{"formula": "ScLuO3", "sg": "R-3c, rhombohedral", "xc": "GGA-PBEsol", "cell volume per atom [Å^3/atom]": 13.2}
{"formula": "Mo4SSe7", "sg": "Pm", "case": "+1.5% biaxial strain in the (001) plane", "xc": "GFN1-xTB (tight binding)", "remark": "doubtful: it relaxed to a cell whose proportions differ from the given one's by over 8%", "cell volume per atom [Å^3/atom]": 20.5}
{"formula": "Cd2HgF6", "sg": "C2/c", "xc": "DFT-LDA", "cell volume per atom [Å^3/atom]": 12.8}
{"formula": "Zr6CO", "sg": "P312, trigonal", "xc": "GGA-PBE", "cell volume per atom [Å^3/atom]": 18.7}
{"formula": "Bi2TaNbO8", "sg": "Pm, monoclinic", "xc": "SevenNet-0 (machine-learned potential)", "cell volume per atom [Å^3/atom]": 14.8}
{"formula": "VAlO3", "sg": "R3c", "case": "no spin", "xc": "GGA-PBE", "cell volume per atom [Å^3/atom]": 9.4}
{"formula": "SiGe5N8", "sg": "Pm, monoclinic", "xc": "DFT-LDA", "cell volume per atom [Å^3/atom]": 11.6}
{"formula": "SrMnSi3O9", "sg": "P-6c2, hexagonal", "xc": "PBE+U", "cell volume per atom [Å^3/atom]": 12.9}